Calculated properties

Calculations on the complex formed by a substitutional nitrogen impurity and a substitutional tin impurity in Ge (most stable geometry for each charge state) with r²SCAN yield a relaxation volume of the defect with charge -1, electron chemical potential at the VBM of -8.9 Å3, a relaxation volume of the defect with charge -1, electron chemical potential at the CBM of -16.3 Å3, a lower bound over defect orientations of the formation energy change per unit tensile biaxial strain in the (001) plane, charge -1, Fermi level at VBM of 20 meV/%, a max. slope of formation energy vs. (001) biaxial tensile strain across orientational variants of the defect, q = -1, E_F = VBM of 115 meV/%, a rate of change of the formation energy with uniaxial-stress tensile strain along [110], q = -1, Fermi energy at the valence band edge, lowest value over orientations of -53 meV/% and an upper limit over orientations of the formation energy vs. tensile strain slope, uniaxial stress along [110], charge -1, Fermi energy at the valence band edge of 90 meV/%.
With HSE06, we obtain for Mg on Si's site next to P on C's site in 4H-SiC (P63mc) (in its lowest form at each charge) (remark: not checked against measurements) a defect relaxation volume for q = 0 of 17.5 Å3, a biaxial strain coefficient of the formation energy, (001) plane, tensile strain positive, charge state q = 0 of -541 meV/%, a dE_f/dε for uniaxial stress ∥ [100] (ε > 0 in tension, q = 0, min. over orientations) of -240 meV/% and a dE_f/dε for uniaxial stress ∥ [100] (ε > 0 in tension, q = 0, max. over orientations) of -201 meV/%.
With HSE06, we obtain for the complex formed by a tantalum-on-hafnium substitution and nitrogen in an interstitial position in monoclinic HfO₂ (most stable geometry for each charge state) (remark: not checked against measurements) a defect relaxation volume for q = 0 of 3.3 Å3, a biaxial strain coefficient of the formation energy, (001) plane, tensile strain positive, charge state q = 0 of 71 meV/% and a dE_f/dε (uniaxial stress ∥ [100], tensile ε > 0, q = 0) of -14 meV/%.
With DD-r²SCAN, we obtain for the complex formed by a hafnium-on-aluminum substitution and hydrogen in an interstitial position in θ-Al₂O₃ (most stable geometry for each charge state) (remark: the pair may not be bound; not checked against measurements) a relaxation volume of the defect with charge +2, electron chemical potential at the VBM of 14.5 Å3, a relaxation volume of the defect with charge +2, electron chemical potential at the CBM of 29.0 Å3, a change in formation energy per unit tensile biaxial strain in the (001) plane for charge state +2 with the Fermi level at the valence band maximum of -313 meV/% and a strain derivative of the defect formation energy under uniaxial tension along [100], charge state +2, Fermi level at the VBM of -82 meV/%.
Calculations on the complex formed by a calcium-on-gallium substitution and an iron-on-gallium substitution in GaN (most stable geometry for each charge state) with DD-r²SCAN (remark: not checked against measurements) yield a relaxation volume of the defect with charge +1, electron chemical potential at the VBM of 11.6 Å3, a relaxation volume of the defect with charge +1, electron chemical potential at the CBM of 17.6 Å3, a change in formation energy per unit tensile biaxial strain in the (001) plane for charge state +1 with the Fermi level at the valence band maximum of -314 meV/%, a rate of change of the formation energy with uniaxial-stress tensile strain along [100], q = +1, Fermi energy at the valence band edge, lowest value over orientations of -112 meV/% and an upper limit over orientations of the formation energy vs. tensile strain slope, uniaxial stress along [100], charge +1, Fermi energy at the valence band edge of -103 meV/%.
With HSE06, we obtain for S on N's site next to Sc on Al's site in wurtzite AlN (P63mc) (in its lowest form at each charge) (remark: not checked against measurements) a defect relaxation volume for q = 0 of 19.8 Å3, a biaxial strain coefficient of the formation energy, (001) plane, tensile strain positive, charge state q = 0 of -443 meV/%, a dE_f/dε for uniaxial stress ∥ [100] (ε > 0 in tension, q = 0, min. over orientations) of -176 meV/% and a dE_f/dε for uniaxial stress ∥ [100] (ε > 0 in tension, q = 0, max. over orientations) of -148 meV/%.
With r²SCAN, we obtain for Na on Zn's site next to a vacancy of S in zinc-blende ZnS (F-43m) (in its lowest form at each charge) (remark: not checked against measurements) a relaxation volume of the defect with charge +1, electron chemical potential at the VBM of 17.9 Å3, a relaxation volume of the defect with charge +1, electron chemical potential at the CBM of 27.2 Å3, a change in formation energy per unit tensile biaxial strain in the (001) plane for charge state +1 with the Fermi level at the valence band maximum of -71 meV/%, a rate of change of the formation energy with uniaxial-stress tensile strain along [110], q = +1, Fermi energy at the valence band edge, lowest value over orientations of -44 meV/% and an upper limit over orientations of the formation energy vs. tensile strain slope, uniaxial stress along [110], charge +1, Fermi energy at the valence band edge of -29 meV/%.
Calculations on S on O's site next to a vacancy of O in beta-Ga2O3 (C2/m) (in its lowest form at each charge) with r²SCAN (remark: the pair may not be bound; not checked against measurements) yield a relaxation volume of the defect with charge +4, electron chemical potential at the VBM of 14.8 Å3, a relaxation volume of the defect with charge +4, electron chemical potential at the CBM of 43.7 Å3, a change in formation energy per unit tensile biaxial strain in the (001) plane for charge state +4 with the Fermi level at the valence band maximum of -72 meV/% and a strain derivative of the defect formation energy under uniaxial tension along [100], charge state +4, Fermi level at the VBM of 55 meV/%.
Calculations on B trapped at a vacancy of Ir in IrO2 (P42/mnm) (B next to 3 O) with r²SCAN (remark: rough, from a coarse k-mesh) yield a V_rel of -4.4 Å3.
With r²SCAN, we obtain for the complex formed by a substitutional gold impurity and vanadium in an interstitial position in Si (most stable geometry for each charge state) a relaxation volume of the defect with charge -1, electron chemical potential at the VBM of 8.0 Å3, a relaxation volume of the defect with charge -1, electron chemical potential at the CBM of 10.9 Å3, a change in formation energy per unit tensile biaxial strain in the (001) plane for charge state -1 with the Fermi level at the valence band maximum of -62 meV/%, a rate of change of the formation energy with uniaxial-stress tensile strain along [110], q = -1, Fermi energy at the valence band edge, lowest value over orientations of -55 meV/% and an upper limit over orientations of the formation energy vs. tensile strain slope, uniaxial stress along [110], charge -1, Fermi energy at the valence band edge of -2 meV/%.
With HSE06, we obtain for tantalum in an interstitial position in AsGa (most stable geometry for each charge state) a relaxation volume of the defect with charge +1, electron chemical potential at the VBM of 13.9 Å3, a relaxation volume of the defect with charge +1, electron chemical potential at the CBM of 32.6 Å3, a change in formation energy per unit tensile biaxial strain in the (001) plane for charge state +1 with the Fermi level at the valence band maximum of -72 meV/%, a rate of change of the formation energy with uniaxial-stress tensile strain along [110], q = +1, Fermi energy at the valence band edge, lowest value over orientations of -45 meV/% and an upper limit over orientations of the formation energy vs. tensile strain slope, uniaxial stress along [110], charge +1, Fermi energy at the valence band edge of -25 meV/%.
Calculations on the complex formed by a hafnium-on-silicon substitution and a nitrogen-on-oxygen substitution in alpha-quartz O₂Si (most stable geometry for each charge state) with DD-r²SCAN (remark: depends on the cell's size; not checked against measurements) yield a relaxation volume of the defect with charge +2, electron chemical potential at the VBM of -2.0 Å3 and a relaxation volume of the defect with charge +2, electron chemical potential at the CBM of 39.3 Å3.